DFT results

According to HSE06 (partly with r2SCAN force constants) + T-matrix and Boltzmann transport, Sc on C's site in 3C-SiC in F-43m (charge +3, Sc relaxed off the site, like an interstitial beside a vacancy, no free-carrier scattering, 1e20 defects/cm³) (remark: the same calculation in r2SCAN missed its lab check on dopants that give free carriers; the defect's scattering is probably a little low; from a small supercell, whose images affect the defect strongly; rough, as an atom is too loosely held to be harmonic) has a phonon thermal conductivity degradation (T = 300 K) of 74 % and an excess thermal resistivity at 300 K of 5.3 m K/kW.